Computed values

crystal; symmetry; system; method; remark; result
alpha-germanium; -; neutral native Ge interstitial, 32-site supercell, all Δμ = 0 relative to the elemental phases; DFT-PBEsol; -; E_f 3.40 eV
alpha-dicobalt silicide (100) surface; -; 9.6 Å thick; DFT (r2SCAN); doubtful; electron work function 4.37 eV
rhombohedral Cd₂Ti₃O₈; R3̄m; -; MACE-MPA-0 (machine-learned potential); -; "arithmetic mean of the Voigt and Reuss shear moduli 46.89 GPa; Hill-averaged Young's modulus 126.1 GPa; elastic modulus C11 251.0 GPa; elastic modulus C12 105.7 GPa; elastic modulus C13 87.03 GPa; elastic modulus C33 176.0 GPa"
BaMgGe; -; (100) slab, ~12 Å thick; DFT-PBEsol; doubtful; D(E) averaged from about 0.2 eV below to about 0.2 eV above EF 0.273 states/eV per atom
tetragonal silver(II) oxide (AgO); P4₂/mmc; -; DFT-PBE; -; D(E) averaged from about 0.4 eV below to about 0.4 eV above EF 0.497 states/eV per atom
ZrS2; P63mc; sheet, 3 layers; r2SCAN+rVV10; doubtful; electron affinity (EA) 5.35 eV
monoclinic GaAlGeO₅; Pc; neutral Al vacancy (5-fold site), simulation box of 32 atoms; DFT (r2SCAN); -; "total magnetization of the cell 3 μB; highest spin magnetic moment among all atomic sites 0.564 μB"
ZrCuSiAs; P4/nmm; under +2% of biaxial strain in the (001) plane (on the ordered crystal's own axes); DFT-PBEsol; -; D(E) averaged from about 0.4 eV below to about 0.4 eV above EF 0.209 states/eV per atom
rhombohedral zinc silicon nitride (ZnSiN₂); R3m; biaxially strained by -1.2% in the ordered crystal's own (0001) plane; DFT-PBEsol; -; "a 3.022 angstrom; c-axis lattice parameter 15.57 angstrom"
K2BrI; P4/mmm; -; WC; -; volume per atom 34.6 Å³/atom
InGaAlAs3; -; (10-10) film, about 7 Å thick (on the ordered crystal's own axes), with Sb for the outermost As; PBEsol+D3(BJ); -; calculated lowest direct band-gap energy E_dir 0.148 eV
monoclinic Ge₃SnSi₂N₈; Pm; -; DFT-PBE; -; "orientationally averaged effective hole mass (harmonic average) 1.576 m₀; mixing energy relative to Ge₃Si₃N₈ and Ge₃Sn₃N₈ in the Pm structure 30.18 meV per atom"
tetragonal VFe₃N; P4/mmm; -; DFT-PBEsol; doubtful; "D(E) averaged from about 0.4 eV below to about 0.4 eV above EF 1.039 states/eV per atom; spin polarisation of the electronic states near the Fermi level -15.08 %; highest spin magnetic moment among all atomic sites 2.221 μB"
HfZr₃Sn₄S₈Se₈; -; free-standing 2D crystal; PET-MAD-S 1.6 (machine-learned potential); -; enthalpy of mixing from the two-dimensional end members HfSnS₂Se₂ and ZrSnS₂Se₂ of the same structure type -0.411 meV per atom
trigonal In₃Ga₃As₅Sb; P3m1; neutral Ga vacancy (site 2 of 3), simulation box of 36 atoms; hybrid DFT (HSE06); doubtful: the run may have ended in a false, metastable or unconverged electronic or spin state; "calculated widest band gap in the vicinity of the Fermi level 0.249 eV; calculated ε(lowest unoccupied) − ε(highest occupied) 0.000 eV; total magnetization of the cell 0.173 μB; highest spin magnetic moment among all atomic sites 0.003 μB"
tetragonal thallium monosulfide; I4/mcm; substitutional Pb on the Tl site (10-fold site), 1/16 substitution; AM05; -; calculated ε(lowest unoccupied) − ε(highest occupied) 0.000 eV
L10 PdAu (110) surface; -; 10.0 Å thick; DFT-PBEsol; doubtful; D(E) averaged from about 0.2 eV below to about 0.2 eV above EF 0.868 states/eV per atom
rhombohedral scandium oxide (Sc₂O₃); R3̄; (112̄0) facet, 8.1 Å thick; DFT-PBE; -; electron affinity (EA) 2.53 eV
tetragonal PtPb₄ (101) surface; P4/nbm; 8.9 Å thick; r2SCAN+SOC; -; electron work function 3.89 eV
orthorhombic InGaAlP₃; Imm2; -; PET-OMat-S (machine-learned potential); -; formation energy per atom -0.41 eV atom⁻¹
L10 NiPd (110) surface; -; 9.4 Å thick; DFT-PBE; -; electron work function 4.96 eV
Hf2Nb3WN6; P3m1; neutral Nb vacancy (site 2 of 3), 48-atom cell, from the pure elements; DFT-PBE; -; E_f 1.13 eV
CeFeSi; -; (100) slab, thickness ≈ 8 Å, indices referred to the ordered cell, Sn substituted for the outermost Si; DFT-PBEsol; -; "mean nearest-neighbour (NN) spacing 2.454 angstrom; thickness between the outermost atoms 6.950 angstrom; distance from a substituted site to the nearest host atom in the film 2.573 angstrom"
orthorhombic NbSn₂ (010) surface; Fddd; 7.4 Å thick; r2SCAN+rVV10; -; electron work function 4.19 eV